Calculated properties

Q: What does OFR2 give for SrNb5O8 in P4/m?
A: The near-Fermi-level density of states (DOS, window half-width ≈ 0.4 eV) is 0.189 states/eV per atom.

Q: What does PET-OMAD-S (machine-learned potential) give for monoclinic La4AuZn2Al in No. 12 (remark: doubtful: this method may have relaxed the cell to another structure than the given one)?
A: The formation enthalpy is -0.49 eV atom⁻¹.

Q: What does DFT (PBEsol) give for Pb2SnSTe2 in P-3m1?
A: The Hill-averaged shear modulus GH is 29.34 GPa, the Young's modulus E in the Hill approximation is 73.55 GPa, the stiffness matrix element C11 is 87.63 GPa, the stiffness matrix element C12 is 24.94 GPa, the stiffness matrix element C13 is 38.09 GPa and the stiffness matrix element C33 is 70.30 GPa.

Task: estimate the DFT (LDA) result for the neutral As vacancy (next to 4 B) in rhombohedral Ga2AlB2As5 in No. 160 (30-atom cell, from the pure elements) (remark: doubtful: it includes the strain energy of another functional's geometry).
Answer: ΔEf 4.07 eV

Task: estimate the DFT (LDA) result for a neutral Ru-on-Sc antisite in ScTaRuIr in F-43m (32-atom cell, from the pure elements) (remark: doubtful: it includes the strain energy of another functional's geometry).
Answer: ΔEf 1.94 eV

Q: What does TASK give for the (110) surface of Cs2NbBr2I4 in C2/m (20.4 Å film)?
A: The work function is 3.59 eV.

Q: What does WC give for neutral interstitial H in cubic Cu7Al in No. 225 (32-atom cell, Al-rich) (remark: doubtful: it includes the strain energy of another functional's geometry)?
A: The ΔEf is 0.37 eV.

Q: What does DFT (r2SCAN) give for Fe incorporated on the Cr sublattice (site 2 of 2) in rhombohedral MgCr4S8 in No. 166 (1 in 8)?
A: The near-Fermi-level density of states (DOS, window half-width ≈ 0.4 eV) is 0.426 states/eV per atom, the DOS spin polarization near EF is 62.47 %, the total magnetization of the cell is 20.11 μB and the maximum local spin moment is 2.808 μB.

Q: What does hybrid DFT (HSE06) give for monoclinic Na2CdPbO4 in No. 10?
A: The calculated max. energy gap near EF is 2.064 eV and the calculated HOMO-LUMO energy gap ΔEHL is 2.064 eV.

Q: What does r2SCAN+SOC give for monoclinic La4Pd2Ag5 in No. 10 (remark: doubtful: it includes the strain energy of another functional's geometry)?
A: The formation enthalpy is -0.43 eV atom⁻¹.

Task: estimate the DFT (PBEsol) result for a (100) thin film of TaWAu (about 8 Å thick, with Ag for the outermost Au).
Answer: work function 4.19 eV

Q: What does DFT (r2SCAN) give for a (10-10) thin film of Y2Pt4InAl (about 8 Å thick, with Ag for the outermost Pt)?
A: The work function is 3.51 eV.

Q: What does HISS give for a (10-10) slab of hexagonal Sc2HfZn6 in No. 191 (6.4 Å film)?
A: The work function is 4.30 eV.

Q: What does DFT (PBEsol) give for orthorhombic EuZnCuGa2 in No. 24?
A: The average distance from Zn to its 4 nearest neighbors is 2.508 angstrom.

Task: estimate the MS-B86bl result for O incorporated on the As sublattice (site 2 of 3) in rhombohedral In6PAs5 in No. 146 (1 in 20) (remark: doubtful).
Answer: total magnetization of the cell 0.500 μB and maximum local spin moment 0.030 μB

Task: estimate the PBEsol+DMFT result for Zr2Co12P7 in P-6.
Answer: maximum PM-phase persistent d-shell moment 0.447 μB and maximum instantaneous local moment of a d shell 1.449 μB